ordered GaSb0.5As0.5(110) surface in I-42d (top layer Ga, then SbAs, from the bulk band edges) was studied in HSE06, where its ionization energy equals 5.00 eV.

The (310) surface of quadruple perovskite CaCu3Mn4O12 in Im-3 (ending in O over 2 Mn (out of Cu2Mn2) and O, from the bulk band edges) was studied in HSE06, where its ionization energy equals 6.64 eV.

Within r²SCAN, Ca2MgMoO6(010) surface in P2_1/c (top layer O, then O, from the bulk band edges) is found to have an ionization energy of 7.22 eV.

Within r²SCAN, Sc2GeS4(001) surface in Pnma (top layer Ge, then S and S, from the bulk band edges) is found to have an ionization energy of 5.30 eV.

Within HSE06, the (100) surface of Mg3CdSe4 in P-43m (ending in half a plane of Mg over 2 Se, from the bulk band edges) is found to have an ionization energy of 6.14 eV.

The (110) surface of GaAlSb2 in I-42d (ending in GaAlSb2 over GaAlSb2, from the bulk band edges) was studied in HSE06, where its ionization energy equals 4.99 eV.

Ti3Ni4Sb4(001) surface in I-42m (top layer half a plane of Ni, then TiSb2, from the bulk band edges) was studied in HSE06, where its ionization energy equals 4.80 eV.

Within HSE06, CaHfSiO5(100) surface in C2/c (top layer O, then O and CaHfSiO, from the bulk band edges) is found to have an ionization energy of 8.04 eV.

Within HSE06, Rb7Au5O2(001) surface in Immm (top layer Au, then 2 Rb, from the bulk band edges) is found to have an ionization energy of 3.93 eV.

Within r2SCAN+U, Sc2V2O7(001) surface in P-1 (top layer ScO, then O, from the bulk band edges) is found to have an ionization energy of 4.74 eV.

Cu2InAlTe4(101) surface in I-4 (top layer Cu, then Te, from the bulk band edges) was studied in r2SCAN+rVV10, where its ionization energy equals 4.90 eV.

CdZnSi2As4(100) surface in I-4 (top layer As, then As and CdZnSi2, from the bulk band edges) was studied in HSE06, where its ionization energy equals 5.31 eV.

Within HSE06, the (001) surface of GdTa3O9 in P21/m (ending in 2 O over Gd, from the bulk band edges) is found to have an ionization energy of 7.78 eV.

Within r²SCAN, the (100) surface of CdZn3O4 in Pmn21 (ending in O over 2 Zn, from the bulk band edges) is found to have an ionization energy of 6.42 eV.

Within HSE06, SrCaTi2O6(010) surface in Pmc2_1 (top layer 2 O, then O, from the bulk band edges) is found to have an ionization energy of 7.05 eV.

The (110) surface of Zn3(BO3)2 in P-1 (ending in ZnO over ZnO2, from the bulk band edges) was studied in HSE06, where its ionization energy equals 7.98 eV.

The (100) surface of SrZrO3 in Pnma (ending in 2 O over SrO, from the bulk band edges) was studied in r²SCAN, where its ionization energy equals 6.50 eV.

Ba3Sb4O(011) surface in P2_1/c (top layer Sb, then Sb and Sb, from the bulk band edges) was studied in r2SCAN+rVV10, where its ionization energy equals 3.65 eV.

Within r²SCAN, the (010) surface of SnB5O7F3 in Cmc21 (ending in 2 F over F, from the bulk band edges) is found to have an ionization energy of 7.95 eV.

HgCd2SeS2(310) surface in Cmc2_1 (top layer HgCd2SeS2, then HgCd2SeS2, from the bulk band edges) was studied in HSE06, where its ionization energy equals 6.39 eV.

Within r²SCAN, the (111) surface of CaY2O4 in Fd-3m (ending in half a plane of Y over Ca, from the bulk band edges) is found to have an ionization energy of 3.46 eV.

The (0001) surface of Ag3VSe3S in R3m (ending in V over 3 Se, from the bulk band edges) was studied in r2SCAN+rVV10, where its ionization energy equals 4.92 eV.

Within HSE06, LiSr2Al(CN2)4(001) surface in C2/c (top layer half a plane of N, then C, from the bulk band edges) is found to have an ionization energy of 6.21 eV.

Within r²SCAN, Ca2Al(SO4)2ClF2·4H2O(100) surface in I4/m (top layer O, then O2H2, from the bulk band edges) is found to have an ionization energy of 7.91 eV.

SrZn2F6(010) surface in C2/m (top layer SrZn2F6, then SrZn2F6, from the bulk band edges) was studied in HSE06, where its ionization energy equals 8.87 eV.

Within HSE06, FeSn(PO4)2(10-1) surface in P2_1/m (top layer 2 O, then SnO, from the bulk band edges) is found to have an ionization energy of 6.54 eV.

Within r²SCAN, the (110) surface of Sr4RhTaO8 in Cmmm (ending in half a plane of Rh over Sr, from the bulk band edges) is found to have an ionization energy of 3.72 eV.

Sr2HfGeO6(001) surface in P4/mmm (top layer SrO, then GeO2, from the bulk band edges) was studied in HSE06, where its ionization energy equals 4.72 eV.

Within r²SCAN, ordered Ga0.25Al0.75As(210) surface in P-43m (top layer half a plane of Al, then half a plane of As, Al (out of GaAl) and 2 As, from the bulk band edges) is found to have an ionization energy of 5.42 eV.

Within r²SCAN, La2ScCrS6(010) surface in P2_1/c (top layer S, then S and La, from the bulk band edges) is found to have an ionization energy of 6.22 eV.

RhSnS(010) surface in P2_1/c (top layer SnS, then Rh, from the bulk band edges) was studied in r²SCAN, where its ionization energy equals 4.98 eV.

Sr2Mg(BO3)2(20-1) surface in C2/m (top layer BO, then Sr, from the bulk band edges) was studied in r²SCAN, where its ionization energy equals 6.01 eV.